LDA gives hexagonal YZn<sub>6</sub>Zr (space group P-6m2) an electronic DOS in a window of about ±0.2 eV centered on the Fermi energy of 0.453 states/eV per atom.

SOGGA gives tetragonal FeTi<sub>4</sub> (space group I4/m) a mean atomic volume of 14.7 Å³/atom.

SCAN gives hexagonal CdZn<sub>6</sub>Zr<sub>2</sub> (space group P6/mmm) an electronic DOS in a window of about ±0.2 eV centered on the Fermi energy of 0.476 states/eV per atom.

PET-OMat-S (machine-learned potential) predicts that rhombohedral Ca<sub>2</sub>PtRh<sub>3</sub> (space group R-3m) has a formation energy from the elements of -0.58 eV/atom.